Calculated properties

formula & symmetry & system & functional & E$_{vac}$ − E$_{F}$ [eV] \\
\hline
(001) tetragonal V$_{2}$Ga$_{5}$ surface & P4/mbm & - & r2SCAN & 3.69 \\
(100) orthorhombic CePt$_{2}$Au$_{3}$ surface & Imm2 & - & r2SCAN & 4.62 \\
(103) tetragonal Mo$_{3}$Si$_{4}$ surface & I4/mmm & - & r2SCAN & 4.90 \\
(010) orthorhombic AuGeTe surface & Pca2$_{1}$ & - & r2SCAN+rVV10 & 4.85 \\
(110) orthorhombic Sc$_{5}$Ga$_{2}$Sb surface & Cmcm & - & r2SCAN+rVV10 & 4.47 \\
(104) tetragonal CuPdS$_{2}$ surface & P4$_{2}$/mmc & - & r2SCAN & 5.40 \\
(101) monoclinic Sc$_{3}$SbS surface & C2/c & - & r2SCAN & 3.35 \\
(20$\bar{2}$1) hexagonal ScCuGe surface & P$\bar{6}$2m & - & r2SCAN & 4.05 \\
(10$\bar{1}$2) hexagonal Y$_{5}$Ge$_{3}$ surface & P6$_{3}$/mcm & - & r2SCAN+rVV10 & 3.48 \\
Sc2CdO & R-3m & (10-14) surface & r2SCAN & 3.25 \\
(110) orthorhombic La$_{2}$Pt$_{3}$Si surface & Pmm2 & - & r2SCAN & 3.12 \\
SrAg & Pnma & (201) surface & r2SCAN & 2.39 \\
(11$\bar{2}$8) hexagonal Zr$_{2}$NiAs$_{2}$ surface & P6$_{3}$/mmc & spin-restricted & r2SCAN & 3.85 \\
(100) orthorhombic Co$_{8}$Pt surface & Cmcm & - & r2SCAN+rVV10 & 4.77 \\
(013) orthorhombic HfTiIr surface & Imma & - & r2SCAN & 4.01 \\
(150) orthorhombic Ti$_{2}$Zn$_{2}$In surface & Cmmm & - & r2SCAN & 4.39 \\
(10$\bar{1}$2) hexagonal Y$_{2}$In surface & P6$_{3}$/mmc & - & r2SCAN & 3.52 \\
(001) orthorhombic CaPtCd$_{2}$ surface & Cmcm & - & r2SCAN & 3.71 \\
LaNbN2 & P4/nmm & (101) surface & r2SCAN & 2.49 \\
(101) L10 PdAg surface & P4/mmm & - & r2SCAN & 4.84 \\
TiRh2Sn2 & P-3m1 & (0001) surface & r2SCAN & 4.14 \\
W2Mo & Fmmm & (117) surface & r2SCAN & 4.31 \\
(011) orthorhombic AlTi$_{2}$O$_{5}$ surface & Cmcm & - & r2SCAN+rVV10 & 3.47 \\
(30$\bar{2}$) triclinic ScTi$_{7}$Ta$_{8}$C$_{16}$ surface & P$\bar{1}$ & - & r2SCAN & 3.67 \\